Simulation summary

When a (010) film of Cd2SnO4 (about 10 Å thick, with Ge for the outermost Cd) is calculated with SCAN, the electron affinity is 4.48 eV.